Simulation summary

H2O adsorbed on Al-terminated NiAl(100)
functional: detailed balance with unit sticking on optB88-vdW//rev-vdW-DF2
remark: the same calculation in rev-vdW-DF2 missed its lab check on binding energies
log₁₀ of the desorption rate coefficient in s⁻¹ at 200 °C: 6.7
log₁₀ of the desorption rate coefficient in s⁻¹ at 300 °C: 8.2
log₁₀ of the desorption rate coefficient in s⁻¹ at 400 °C: 9.2

La:HfO2 in the antipolar Pbca phase with 12.5% cation-site substitution and compensating vacancies on 3.12% of the O sublattice, dopants filling adjacent polar-phase (010) cation planes in turn, stress-free, Hf28La4O62 cell
functional: PBEsol
remark: not checked against measurements
shortest axis of the pseudocubic unit cell: 5.082 Å
b_pc (a_pc ≤ b_pc ≤ c_pc): 5.125 Å
pseudocubic long-axis length: 5.255 Å

zircon (ZrSiO4), Al-H pair (Al_Si–H_i), charge -1, spin 1/2, about C1 symmetry, nucleus: H with 1 O at 0.98 Å and 1 Zr at 2.49 Å, part of the defect, 2.49 Å from the atom with the most spin
functional: HSE06
remark: this charge is never the stable one
isotropic component of the ¹H hyperfine tensor: 12.2 MHz
¹H anisotropic hyperfine constant b (A∥ = a + 2b): 4.75 MHz
spin-up minus spin-down electron count in the atom's Voronoi cell: 0.020 electrons
s-projected spin magnetization within the atom's PAW sphere: 0.003 electrons
l = 1 component of the spin population in the atom's PAW sphere: 0.001 electrons

cubic BN (F-43m) containing 2.7×10²¹ cm⁻³ substitutional O on N sites (3.12% site fraction), periodic array of neutral dopants, at the undoped r2SCAN lattice, no spin-orbit coupling
functional: TASK on r2SCAN geometries
remark: the same calculation in HSE06 missed its lab check
calculated shift in bandgap energy from the undoped to the doped crystal (host-like band edges): -0.027 eV

reaction YCl3(g) + SiH3N(CH3)2(g) → Y(N(CH3)2)Cl2(g) + SiH3Cl(g) (ligand exchange)
functional: ωB97X-D3(BJ)
Y-N distance (new bond, first product): 2.09 Å
Y-N Mayer BO (bond formed, product 1): 1.00
Hirshfeld charge of Y in the first product: 0.85 e
r(Si–Cl) for the bond formed in the second product: 2.05 Å
MBO of the newly formed Si–Cl bond in product 2: 1.13
Hirshfeld charge of the silicon atom in the second product: 0.34 e

monoclinic ZrO2, N in an interstitial position (N_i), net spin 0 μB at charge -1 and 1 μB at charge -2
functional: HSE06
remark: one charge is never the lowest (negative U)
charge-state transition level (-1/-2) referenced to the VBM: 4.59 eV
charge-state transition level (-1/-2) under the CBM: 0.70 eV

gaseous PtOCl2, name: dichlorooxoplatinum
functional: binary-encounter-Bethe (BEB) theory on Hartree-Fock orbitals with an ωB97M-V threshold
remark: not checked against measurements; its ionization threshold is unsure; a ground state's spin is unsure
k_ion (Maxwellian electrons, k_BT = 2 eV): 1.7e-16 m³/s
k_ion (Maxwellian electrons, k_BT = 3 eV): 1.7e-15 m³/s

3C-SiC (F-43m) with Tl on 1.56% of the C sites (7.6×10²⁰ cm⁻³), periodic array of neutral dopants, at the undoped r2SCAN lattice, no spin-orbit coupling
functional: r²SCAN
remark: not checked against measurements; its carriers are neither clearly free nor bound
calculated mean energy of the majority-spin Tl p level in the gap above the valence band edge: 1.41 eV
calculated onset of the majority-spin Tl p-derived gap state above the VBM: 1.04 eV
calculated top of the majority-spin Tl p level in the gap above the valence band edge: 1.71 eV
electron filling of the majority-spin thallium p level in the bandgap: 100 %
Tl weight of the majority-spin Tl p gap level: 30 %

GaAs (F-43m) with Ca on 6.25% of the Ga sites (1.4×10²¹ cm⁻³), periodic array of neutral dopants, at the undoped r2SCAN lattice, no spin-orbit coupling
functional: TASK on r2SCAN geometries
remark: the same calculation in HSE06 missed its lab check
ΔE_BM (pristine host, rigid-band model, equal hole density): 0.637 eV
hole optical mass from rigid-band filling of the pure host to the same carrier concentration: 0.425 m_0
unscreened plasma energy of the undoped host in the rigid-band approximation at the same hole concentration: 2.11 eV

CaMgSi2O6 (amorphous), reaction Mg-O + HF → Mg-F + H-O of one molecule with one Mg-O bond, at one 1.91 Å bond picked for a low product, with the attacked Mg bonded to 5 O, and the leaving O to 1 Si, 1 Mg and 1 Ca at angles of 98° and 123° to the bond
functional: rev-vdW-DF2 on r2SCAN+rVV10 geometries
remark: the same calculation in r2SCAN+rVV10 missed its lab check on reaction energies; a learned potential made the glass; other bonds change too; the search is unsure in glasses with a metal; the molecule falls apart with no barrier; the attacked bond doesn't fully break
energy change on reaction, starting from the free gas and the gas-free glass (negative when favoured): -1.57 eV

Al(CH3)2Cp adsorbed on Al/Cu-terminated θ-CuAl2(101)
functional: detailed balance with unit sticking on r2SCAN+rVV10//rev-vdW-DF2
remark: the same calculation in rev-vdW-DF2 missed its lab check on binding energies
log₁₀ of the desorption rate coefficient in s⁻¹ at 200 °C: 2.9
log₁₀ of the desorption rate coefficient in s⁻¹ at 300 °C: 5.4
log₁₀ of the desorption rate coefficient in s⁻¹ at 400 °C: 7.2

reaction 1/2 [NiCl2]2(g) + 5 SiH2Cl2(g) → NiSi(s) + 4 SiHCl3(g) + 3 H2(g)
functional: rev-vdW-DF2
remark: this method missed its lab check, putting depositions too far uphill
ZPE-uncorrected reaction energy (electronic energies only): -3.82 eV
Gibbs free energy of reaction at 200 °C and 1 bar partial pressure of each gas: -4.24 eV
Gibbs free energy of reaction at 300 °C and 1 bar partial pressure of each gas: -4.30 eV
Gibbs free energy of reaction at 400 °C and 1 bar partial pressure of each gas: -4.37 eV

free-standing slab model of the anatase (I41/amd) TiO2 (101) surface containing 6 cation layers, 2×1 cell, bare, doped with 1 Mg for Ti and 1 O vacancy per 39 Å² cell, dopants in the second cation layer
functional: r2SCAN+rVV10
remark: not checked against measurements
dopant-induced mean bond-vector change of cation layer 1 (layers counted from the face near the dopants): 0.29 Å
dopant-induced mean bond-vector change of cation layer 2 (layers counted from the face near the dopants): 0.35 Å
dopant-induced mean bond-vector change of cation layer 3 (layers counted from the face near the dopants): 0.09 Å
dopant-induced mean bond-vector change of cation layer 4 (layers counted from the face near the dopants): 0.04 Å
dopant-induced mean bond-vector change of cation layer 5 (layers counted from the face near the dopants): 0.02 Å
dopant-induced mean bond-vector change of cation layer 6 (layers counted from the face near the dopants): 0.01 Å

clean (2×2) adatom-reconstructed Si(111) surface, with rest atoms, after uptake of 3.9 I atoms/nm², reaction I(g) → I(surface), 1.53 nm² cell
functional: HSE06//r2SCAN+rVV10
remark: r2SCAN+rVV10 missed its lab check on metals; a rebuilt layer, which a real surface needn't reach
average ΔE of reaction over the coverage range from zero to the present coverage: -2.93 eV

Hf–O bond cleavage in Hf(OH)F2-OHf(OH)3 (a cluster model of HfO2) by HF2⁻ in aqueous solution, 3 further explicit waters, etchant at 1 mol/L, a path on which the metal first binds the new group
functional: PBE0-D3(BJ)/SMD//B3LYP-D4
remark: this method missed its lab check; includes the metal's uptake of water; the metal may hold too few waters; forms with a further bridge, which can be much lower, were left out
Gibbs free energy of the product complex relative to the separated reactants at 25 °C: -151.7 kJ/mol

TaN(001)/a-Al2O3/TaN(001) MIM structure with 4.8 added oxygen atoms per nm², Al atom (bonded to 5 O at 1.90 to 1.97 Å and 1 F at 1.91 Å; bonded to the added F; 4.0 Å into the amorphous Al2O3 from the electrode's outer plane) at F on O's site (2.1 Å into the amorphous Al2O3 from the electrode's outer plane) in a stack
functional: r2SCAN ΔSCF
remark: atoms' shifts narrowly missed their lab check; one small model of the interface; the stack has a lower, rebuilt form; the frozen core made Al's shifts 12% off in test molecules
ΔBE (Al 2p, same atom, with defect minus without): 0.50 eV

4H-SiC [P63mc], O on C's site next to interstitial H, 4H polytype, charge -1, on the C site with 4 Si at 1.89 Å
functional: r²SCAN
C Bader charge (mean of 2 atoms, 3.5 Å from defect centre): -2.74 e
Bader charge of one C atom 3.6 Å from the defect center: -2.76 e

atomic Br adsorbed on Al-terminated D023-ZrAl3(110)
functional: optB88-vdW//rev-vdW-DF2
remark: the same calculation in rev-vdW-DF2 missed its lab check on binding energies
harmonic-oscillator adsorption free energy at 10 Pa, 200 °C: -2.64 eV
harmonic-oscillator adsorption free energy at 10 Pa, 300 °C: -2.43 eV
harmonic-oscillator adsorption free energy at 10 Pa, 400 °C: -2.23 eV

gaseous SnCl2(OtBu), name: (tert-butoxo)dichlorotin
functional: binary-encounter-Bethe (BEB) theory on Hartree-Fock orbitals with an ωB97M-V threshold
remark: this method missed its lab check
total electron ionization (EI) cross-section maximum: 20.8 Å²

amorphous multicomponent oxide with In, Ga and Zn cations in a mole ratio of 1:1:4, O atom (bonded to 1 Ga and 2 Zn; 3.15 Å from the defect) at an O vacancy with one H 4.2 Å away (charge -1; as H on metal; the missing O was bonded to 1 In and 3 Zn; the metals nearest to the vacant site are Ga at 1.5 Å, In at 1.8 Å, Zn at 2.5 Å, Zn at 2.6 Å and Zn at 3.3 Å)
functional: r²SCAN
remark: not checked against measurements; a learned potential made the glass; metals trap two of the electrons, and in HSE06 such forms are almost never as stable as charge +1; without the cell's charged background, about 0.2 eV higher per unit of positive charge; with the core hole its sign may differ
initial-state oxygen 1s core-electron binding energy minus its mean value in the film without defects: -0.27 eV
O 1s binding energy shift in the initial-state approximation, relative to the same atom without the defect: 0.20 eV

uncovered (110) surface of SnO2 with the rutile structure, ordered monolayer of the alcohol C10H5F17O (R-OH → RO* + H*, R = 1H,1H,2H,2H-perfluorodecyl, H* on a surface anion), 3.11 molecules per nm², 2 per cell
functional: optB88-vdW on rev-vdW-DF2 geometries
remark: this kind of calculation missed its lab check; sensitive to the slab's thickness; such changes were mostly too negative
vacuum level shift ΔE_vac on coating, excluding band bending: 0.09 eV

gas-phase oxidative addition MoHCp(CO)2 + SiH2Cl2 → MoH2(SiHCl2)Cp(CO)2
functional: ωB97M-V//ωB97X-D3(BJ)
remark: this method missed its lab check on transition metals' reaction enthalpies; the bond is only partly broken in the product
molar reaction enthalpy Δ_rH at T = 298 K: -165.7 kJ/mol
Gibbs free energy change for the reaction at 100 °C and 1 bar: -95.2 kJ/mol
Gibbs free energy change for the reaction at 200 °C and 1 bar: -75.9 kJ/mol
Gibbs free energy change for the reaction at 300 °C and 1 bar: -56.7 kJ/mol
Gibbs free energy change for the reaction at 400 °C and 1 bar: -37.6 kJ/mol

RhSi [#62], substitutional Be on the Rh site (Be_Rh)
functional: optB86b-vdW on r2SCAN geometries
remark: not checked against measurements
defect formation energy of dissolved Be, chemical potentials fixed by bulk Be and bulk Rh: 2.09 eV

Ru(0001)-(2×2)-O (hcp hollow, 1/4 ML), band of the bend of CH bonded to two C and Pt (mixed with the C-C stretch of CH bonded to two C and Pt; the 5th highest in wavenumber of 7 such; one mode per cell) at the reacting site after the step Pt(MeCp)Me3 → Pt(MeCp)Me2* + Me*, 1.0 nm² cell
functional: rev-vdW-DF2
remark: not checked against measurements; the product may have lower forms
IR intensity per cell with the field normal to the surface: 0.0 km/mol

gaseous RhF2, name: rhodium difluoride
functional: G0W0@ωB97X-D3(BJ)//ωB97X-D3(BJ)
remark: not checked against measurements
E_B of occupied level 7 (numbered from the HOMO, degenerate levels grouped): 14.8 eV
E_B of occupied level 8 (numbered from the HOMO, degenerate levels grouped): 15.0 eV
E_B of occupied level 9 (numbered from the HOMO, degenerate levels grouped): 16.4 eV
E_B of occupied level 10 (numbered from the HOMO, degenerate levels grouped): 17.6 eV
E_B of occupied level 11 (numbered from the HOMO, degenerate levels grouped): 35.3 eV
E_B of occupied level 12 (numbered from the HOMO, degenerate levels grouped): 36.1 eV

single Ni adatom at an A step (with a square microfacet) of Re(0001)
functional: transition-state theory on PBEsol with r2SCAN+rVV10's prefactor
remark: the same calculation in r2SCAN+rVV10 missed its lab check on barriers
terrace site-to-site jump frequency per path at 25 °C: 690000 s⁻¹
terrace site-to-site jump frequency per path at 100 °C: 1.6e+07 s⁻¹
terrace site-to-site jump frequency per path at 250 °C: 5.5e+08 s⁻¹
terrace site-to-site jump frequency per path at 400 °C: 4e+09 s⁻¹

Ga3AlP4 [P-43m], In on Ga's site, an ordered alloy, with the pure elements as reservoirs
functional: HSE06
remark: not checked against measurements
E_form (E_F at midgap): 0.57 eV
energetically most favorable charge state, Fermi level halfway between VBM and CBM: 0.00 e
formation energy at the VBM for charge state 0: 0.57 eV

W(NtBu)2(NMe2)2 adsorbed on α-cristobalite SiO2(101) with 4.9 F per nm², coverage 0.61 per nm², intact
functional: RPBE-D3//r2SCAN+rVV10
remark: not checked against measurements
electronic adsorption energy ΔE_ads, exothermic negative: -0.64 eV

hexagonal La2O3 [P-3m1], N on O's site next to Si on La's site, charge 0, at a 4-fold site of O, C1 but nearly Cs symmetry, atom: the defect's N, with 1 Si, 3 La and 3 O as neighbours
functional: r²SCAN
largest principal self-force constant with all other atoms frozen: 29.4 eV/Å²
on-site force constant along the intermediate principal axis (all other atoms fixed): 8.18 eV/Å²
minimum principal value of the onsite force-constant tensor Φ_ii (all other atoms clamped): 6.88 eV/Å²

bilayer van der Waals heterostructure of MgBr2 on SnSe2 in the antiparallel AbC AcB configuration, sites lettered from the bottom, anions in capitals, strained to a common lattice
functional: rev-vdW-DF2
remark: not checked against measurements
electrostatic potential jump from the vacuum below to the vacuum above: 151.1 mV
interlayer shear mode of rigid layers: 14.1 1/cm
rigid-layer compressional mode frequency: 28.7 1/cm

bare wurtzite ZnO(10-10), F atom (bonded to 2 Zn of the surface) of reacted ClF3 (split into ClF2 (on O and Zn) and F (on Zn)), coverage 0.75 per nm²
functional: PBEsol ΔSCF on r2SCAN+rVV10 geometries
remark: its lab check passed, but had no case like this; other products may be lower
F 1s binding energy (referenced to the vacuum level of the adsorbate-free surface, calibrated to one measured line): 688.87 eV

aqueous cleavage of the Si-Ge bond of SiH2-Ge on an edge of a ten-atom cage cut from silicon and capped with H, as on a (100) face, with Si elsewhere (a cluster model of SiGe) by HF, 3 further explicit waters, etchant at 1 mol/L, an alternative to the lowest path found, associative path
functional: ωB97M-V/SMD//B3LYP-D4
remark: this method missed its lab check; ωB97M-V's barriers for Ge and SiGe are far above those from measured etch rates
Δ‡G at 25 °C (greatest increase from the reactants or any preceding local minimum): 98.0 kJ/mol